Calculated properties

Co1 Ge1 Mn2 (space group P4/mmm), -3% (001) biaxial strain by DFT-LDA -> density of states within about 0.2 eV of the Fermi level 0.955 states/eV per atom, mean Fermi velocity 2.225 10⁵ m/s, spin polarisation near the Fermi level -11.95 %, largest spin moment on one atom 2.344 μB
Ag1 Te2 Tm1 (space group R3̄m) by optB86b-vdW+U+SOC -> density of states within about 0.2 eV of the Fermi level 0.935 states/eV per atom, largest spin moment on one atom 1.479 μB, largest orbital moment on one atom, in size 2.593 μB
D03 Cu₃Al by DFT-LDA -> density of states within about 0.2 eV of the Fermi level 0.264 states/eV per atom, mean Fermi velocity 11.91 10⁵ m/s
Y2PdAg (space group Fm-3m) by DFT (PBEsol) -> density of states within about 0.2 eV of the Fermi level 0.727 states/eV per atom, mean Fermi velocity 5.122 10⁵ m/s, shear modulus (Hill average) 29.96 GPa, Young's modulus (Hill average) 80.62 GPa, elastic constant C11 121.4 GPa, elastic constant C12 69.99 GPa